[SevenNet-l3i5 (machine-learned potential)] RbK2P (space group P4/mmm), P4/mmm order with 33% unlike pairs: energy relative to the ordered Fm-3m structure = 184.0 meV/atom
[r2SCAN] MnNi6Ta (space group P4/mmm, tetragonal) (remark: without LO-TO splitting): ω_max(Γ) = 277 1/cm
[r2SCAN+D3(BJ)] C14H18Ag2Cl4N2 (space group C2/m, monoclinic): calculated smallest direct gap = 0.777 eV
[SevenNet-0 (machine-learned potential)] ZnPtF6 (space group P-31c): B0 = 40 GPa
[rVV10] AsFO (space group Cc, monoclinic), +3% biaxial strain in the (100) plane: cell volume per atom = 17.3 Å³ per atom
[HSE06] Ga5Al2As4P3 (space group R3m): calculated smallest direct gap = 1.975 eV
[vdW-DF-C09] ordered BaSrSi0.5Ge0.5 (space group P-4m2, tetragonal): electron band mass = 0.18 m_0
[r2SCAN] SrCu6F8 (space group R-3) (remark: doubtful): c-axis length = 8.839 Å
[PBEsol] Au2BiInNi (space group P3m1, trigonal): cell volume per atom = 22.2 Å³ per atom
[PBEsol] Al2CoO8Se (space group Cmmm, orthorhombic): cell volume per atom = 9.0 Å³ per atom
[rev-vdW-DF2] C4Nb6TaW (space group P3m1, trigonal), +1% biaxial strain in the (0001) plane: near-Fermi-level density of states (DOS, window half-width ≈ 0.4 eV) = 0.451 states/eV per atom
[r2SCAN+rVV10] VBr2Cl (space group Ama2): ΔEf = -1.46 eV per atom